DFT results

transition-state theory on rev-vdW-DF2//r²SCAN+rVV10 gives the etch step (*O)Si(OH)3 + H2O(g) → *OH + Si(OH)4(g) (H2O breaking the last Si-O back bond; once the site has reacted with 2 H2O) on amorphous SiO2 with a surface OH density of 4.1 nm⁻² (reacting Si initially has O nearest neighbors at 1.62, 1.63, 1.63 and 1.63 Å and loses its bond to the one at 1.63 Å, 1.45 nm² cell) (remark: r2SCAN+rVV10 missed its lab check on barriers; a higher saddle may lie on the way; one patch of a glass that a learned potential made; one site of one small amorphous model; the surface is metastable, as it has a lower form) a log₁₀ of the barrier-crossing rate (s⁻¹ per free site) from the gas phase at 25 °C and 1 Torr of -14.2, a log₁₀ of the barrier-crossing rate (s⁻¹ per free site) from the gas phase at 250 °C and 1 Torr of -7.5, a log₁₀ of the barrier-crossing rate (s⁻¹ per free site) from the gas phase at 600 °C and 1 Torr of -3.9, a log₁₀[k(25 °C)/s⁻¹] for reaction from the adsorbed complex of -13.5, a log₁₀[k(250 °C)/s⁻¹] for reaction from the adsorbed complex of -2.7 and a log₁₀[k(600 °C)/s⁻¹] for reaction from the adsorbed complex of 3.0.
transition-state theory on ωB97M-V//r²SCAN+rVV10 predicts that the reaction PH3(g) + H* → PH2* + H2(g) (exchange with a surface group; the two bonds swap partners) at a surface Si atom on H-terminated Si(111) (surface supercell of 1.15 nm²) (remark: not checked against measurements) has a log10 r (r in s⁻¹ per free site), from the gas phase at 1 Torr and 400 °C of -14.3, a log10 r (r in s⁻¹ per free site), from the gas phase at 1 Torr and 600 °C of -10.2, a log10 r (r in s⁻¹ per free site), from the gas phase at 1 Torr and 800 °C of -7.6 and a log10 r (r in s⁻¹ per free site), from the gas phase at 1 Torr and 1000 °C of -5.8.